Compound	Space group	System	Theory	Result
tetragonal Y₂Mg₂Ru	No. 139	-	r2SCAN meta-GGA	unscreened plasma frequency 4.5 eV; ⟨v_F²⟩^(1/2) 0.64 ×10⁶ m/s; electron–phonon coupling-weighted log-average phonon energy ħω_log 16 meV; α²F(ω)/ω-weighted RMS phonon energy 19 meV; product λ⟨ω²⟩ of electron-phonon coupling strength and mean-square phonon energy 81 meV²; phonon energy at 50% of the integrated e-ph coupling strength λ 17 meV
monoclinic La₂Mo₃O₁₂	No. 15	at 300 K	r2SCAN meta-GGA	size of cubic forces relative to harmonic forces in per cent for classical thermal motion 14; 4ph percentage of the scattering rate of heat-carrying modes 15; coherences' conductivity κ_C as a percentage of total lattice thermal conductivity 31